RuCp2 adsorbed on α-cristobalite SiO2(101) with 4.9 Si-CH3 per nm², molecular adsorbate, areal density 0.61 nm⁻² by r2SCAN+rVV10 (remark: not checked against measurements) → Ead (negative values indicate attraction to the surface) -0.56 eV
indium gallium zinc oxide [No. 160], Cd incorporated on the Ga sublattice (CdGa) by hybrid DFT (HSE06) (remark: not checked against measurements) → 0–0 transition energy for electron capture starting from charge state 0 2.20 eV, structural relaxation energy after a defect of charge 0 captures an electron 0.69 eV, avg. phonon energy (e⁻ capture at q = 0) 62 meV, S (Huang–Rhys, lower bound) for e⁻ capture at q = 0 11.2, classical CC-diagram barrier to nonradiative electron trapping by a defect of charge 0 0.82 eV, photoluminescence peak energy for radiative recombination of a conduction-band electron with the defect in charge state 0 1.51 eV